DFT results

| compound | space group | case | method | ΔE_sub [eV] |
|---|---|---|---|---|
| BaRh3Ge2 | P6/mmm | barium-site strontium, site fraction 1/6 | HSE06 | -0.2 |
| Li2SrSnSe4 | I-42m | lithium-site sodium, site fraction 1/8 | PBEsol | 0.4 |
| RbLaMo2O8 | P4/nnc | Ca substituting for Rb, 1 in 4 | PET-MAD-S 1.6+D3(BJ) (machine-learned potential) | -2.1 |
| Y3Ni6Al2 | Im-3m | aluminum-site zinc, site fraction 1/8 | PBEsol | 0.5 |